P63/mmc Os(0001) on R-3c PrAlO3(10-11), fit 2; r2SCAN+rVV10 with HSE06 band edges (remark: this method failed a lab check: a barrier's change between two metals on one substrate; 4f levels left out); E_c − E_F at the interface: 1.89 eV; E_F − E_v at the interface: 3.55 eV
cobalt aluminide (110) (Pm-3m) on a Ga2AsP(100) (P-4m2) [zincblende (110)] substrate, lattice match 3; r2SCAN+rVV10 with HSE06 band edges (remark: this method failed a lab check: a barrier's change between two metals on one substrate); E_c − E_F at the interface: 0.855 eV; E_F − E_v at the interface: 0.905 eV
molybdenum dioxide (10-1) (P21/c) on a lithium cobalt oxide (0001) (R-3m) substrate; r2SCAN+rVV10 with HSE06 band edges (remark: this method failed a lab check: a barrier's change between two metals on one substrate); E_c − E_F at the interface: 2.52 eV; E_F − E_v at the interface: 1.73 eV
tantalum dioxide (110) (P42/mnm) on a lanthanum niobate (010) (C2/c) substrate; r2SCAN+rVV10 with HSE06 band edges (remark: this method failed a lab check: a barrier's change between two metals on one substrate); E_c − E_F at the interface: 0.768 eV; E_F − E_v at the interface: 4.49 eV
Im-3m Cr(110) on F-43m BN(110); r2SCAN+rVV10 with HSE06 band edges (remark: this method failed a lab check: a barrier's change between two metals on one substrate); E_c − E_F at the interface: 2.99 eV; E_F − E_v at the interface: 2.80 eV
tungsten monoboride (001) (I41/amd) on a manganese phosphorus trisulfide (001) (C2/m) substrate; r2SCAN+rVV10 with HSE06 band edges (remark: this method failed a lab check: a barrier's change between two metals on one substrate); E_c − E_F at the interface: 1.38 eV; E_F − E_v at the interface: 1.61 eV
monolayer GeSe on Pt(111); r2SCAN+rVV10 with HSE06 band edges (remark: the sheet didn't stay whole; this method failed a lab check: a barrier's change between two contacts, against spectra); E_c − E_F at the interface: 1.16 eV; E_F − E_v at the interface: 0.714 eV
platinum(110) (Fm-3m) on a ScAlN2(110) (Pmc21) [wurtzite (10-10)] substrate; r2SCAN+rVV10 with HSE06 band edges (remark: this method failed a lab check: a barrier's change between two metals on one substrate); E_c − E_F at the interface: 2.65 eV; E_F − E_v at the interface: 1.56 eV
palladium monosilicide (011) (Pnma) on a MgB9N(10-11) (R-3m) substrate; r2SCAN+rVV10 with HSE06 band edges (remark: this method failed a lab check: a barrier's change between two metals on one substrate); E_c − E_F at the interface: 1.19 eV; E_F − E_v at the interface: 1.16 eV
titanium carbide (100) (Fm-3m) on a Sr4As2O(001) (I4/mmm) substrate; r2SCAN+rVV10 with HSE06 band edges (remark: this method failed a lab check: a barrier's change between two metals on one substrate); E_c − E_F at the interface: 1.33 eV; E_F − E_v at the interface: 0.422 eV
hafnium(10-10) (P63/mmc) on a barium sulfide (100) (Fm-3m) substrate; r2SCAN+rVV10 with HSE06 band edges (remark: this method failed a lab check: a barrier's change between two metals on one substrate); E_c − E_F at the interface: 0.0771 eV; E_F − E_v at the interface: 2.99 eV
P63/mmc La(0001) on I41/amd HfSiO4(101); r2SCAN+rVV10 with HSE06 band edges (remark: this method failed a lab check: a barrier's change between two metals on one substrate); E_c − E_F at the interface: 2.31 eV; E_F − E_v at the interface: 4.98 eV
Al on GaSb(001); r2SCAN with HSE06 band edges (remark: this method failed a lab check: a barrier's change between two contacts on one III–V crystal; this method failed a lab check: a barrier's change between two nitrides or other such compounds on Si or Ge); E_c − E_F at the interface: 0.353 eV; E_F − E_v at the interface: 0.184 eV [expt.: Al on GaSb: Schottky barrier for electrons = 0.6 eV (300 K, n-type, highest reported value)]
gold(100) (Fm-3m) on a calcium peroxide (001) (I4/mmm) substrate; r2SCAN+rVV10 with HSE06 band edges (remark: this method failed a lab check: a barrier's change between two metals on one substrate); E_c − E_F at the interface: 2.92 eV; E_F − E_v at the interface: 2.19 eV
holmium(10-11) (P63/mmc) on a silicon nitride (10-10) (P63/m) substrate; r2SCAN+rVV10 with HSE06 band edges (remark: this method failed a lab check: a barrier's change between two metals on one substrate; 4f levels left out); E_c − E_F at the interface: 3.12 eV; E_F − E_v at the interface: 2.67 eV
Nb(110) on NaCl(001) (rock salt structure); r2SCAN+rVV10 with HSE06 band edges; E_c − E_F at the interface: 1.97 eV